First-principles data

Task: estimate the r2SCAN meta-GGA result for tetragonal Al5 Au3 Mg1 (space group P4/nmm).
Answer: density 7.54 g cm⁻³, formation energy with respect to competing phases 44 meV atom⁻¹, cohesive energy 3.77 eV atom⁻¹ and density of states at the Fermi level 0.30 per eV per atom

Q: What does r2SCAN+rVV10 give for MnCuZnP2 (space group Pnma)?
A: The density is 5.28 g cm⁻³, the formation energy with respect to competing phases is 99 meV atom⁻¹, the cohesive energy is 3.53 eV atom⁻¹ and the density of states at the Fermi level is 0.31 per eV per atom.

Task: estimate the r2SCAN+U result for Cu2CoScO5 (space group P-1).
Answer: density 5.22 g cm⁻³ and formation energy with respect to competing phases 139 meV atom⁻¹

Q: What does r2SCAN meta-GGA give for tetragonal Ba1 Bi1 F7 Sn1 (space group P4/nmm)?
A: The density is 6.51 g cm⁻³, the formation energy with respect to competing phases is 91 meV atom⁻¹ and the cohesive energy is 4.33 eV atom⁻¹.

Task: estimate the r2SCAN meta-GGA result for monoclinic As3 Sc3 Sr1 (space group P21/m).
Answer: density 4.31 g cm⁻³, formation energy with respect to competing phases 120 meV atom⁻¹, cohesive energy 4.51 eV atom⁻¹ and density of states at the Fermi level 0.48 per eV per atom

Q: What does r2SCAN+rVV10 give for rhombohedral Mg3 N1 Te2 (space group R-3m)?
A: The density is 3.92 g cm⁻³, the formation energy with respect to competing phases is 107 meV atom⁻¹ and the cohesive energy is 3.39 eV atom⁻¹.

In the lab, F3 Sb1 (Ama2) shows a density of 4.4 g/cm³ (298 K) and a cohesive energy of 352 kcal/mol (298 K).
Q: What does r2SCAN+rVV10 give for rhombohedral F3 Sb1 (space group R3m)?
A: The density is 4.69 g cm⁻³ and the cohesive energy is 3.87 eV atom⁻¹.

Q: What does r2SCAN meta-GGA give for Ni9N (space group I4/mmm)?
A: The density is 8.78 g cm⁻³, the formation energy with respect to competing phases is 119 meV atom⁻¹, the cohesive energy is 4.55 eV atom⁻¹ and the density of states at the Fermi level is 0.97 per eV per atom.